First-principles data

r2SCAN predicts that Cu4NiU (F-43m) (remark: doubtful: the gap is so narrow that the bands may be inverted) has a hole conductivity effective mass (directional harmonic mean) of 0.665 m₀. PBEsol predicts that Ag5ZrLu4 (P4/mmm) has a bulk modulus B of 89 GPa. PET-OMat-S (machine-learned potential) gives ordered In0.75Al0.25Sb (Fmm2) a mean atomic volume of 35 Å3/atom. M05 gives GaAlBe2Si2N6 (P1) a calculated direct gap Eg,dir of 7.325 eV. EAM (force field) predicts that CoPtNi2 (I-4m2) has a minimum optical phonon frequency ω_min at the Γ point (imaginary modes negative) of 147.5 cm-1. r2SCAN predicts that Ti3Co2O8 (C2/m) has a magnetic moment of 0.5 Bohr magnetons per atom. PBEsol predicts that ZnCaGe (P63/mmc) has a bulk modulus B of 55 GPa. PBEsol gives Al3Cu3Ru4 (Cm) a mean atomic volume of 13 Å3/atom. HSE06 gives MgPb3Sn2S6 (P3m1) a mean atomic volume of 24 Å3/atom. PBEsol+SOC gives FeTa (Pm-3m) (AFM ↑↑↓↓) (remark: doubtful) an energy relative to the FM-initialized state of 57.69 meV per Fe atom. MACE-MPA-0 (machine-learned potential) predicts that ordered Ta1.5Nb0.5Ru (Pm) has a mean atomic volume of 17 Å3/atom. HSE06 gives Mo2InCsO8 (P-3m1) (uniaxial strain ε = -1.2% along [11-20]) a mean atomic volume of 21 Å3/atom. HSE06 gives CsBaHgBi (F-43m) (on the lattice of RbBaHgBi) a calculated energy gap of 0.9 eV. PBEsol gives CoNi4Cu3 (Cmm2) a near-Fermi-level density of states (DOS, window half-width ≈ 0.2 eV) of 1.167 states/eV per atom, an electron spin polarization in an energy window around EF of -66.34 % and a largest single-site spin moment (m_max) of 1.627 Bohr magnetons. MACE-MPA-0 (machine-learned potential) predicts that Ga2Cu4NbSc (P4/mmm) has a C44 of 66.06 GPa, a Hill-averaged Poisson ratio of 0.339, an isotropic aggregate VP of 4.474 km s⁻¹, a vt (polycrystal) of 2.208 km s⁻¹ and an elastic Debye temperature θD of 301.7 K. HSE06 gives Sn3Zn3TaZr2Mg3 (P-1) (P-1-ordered, unlike-pair fraction 67%) a near-Fermi-level density of states (DOS, window half-width ≈ 0.4 eV) of 0.355 states/eV per atom.